Computed values

- SrNiH₃ [Pm3̄m]: r2SCAN meta-GGA mass loss as H₂ in the first decomposition step 0.68 %